DFT results

* Co2AlSiGe2 (P-4m2): LAK (remark: doubtful: it includes the strain energy of another functional's geometry) energy of mixing from CoSiGe and CoAlGe in the P4/nmm structure -14.19 meV/atom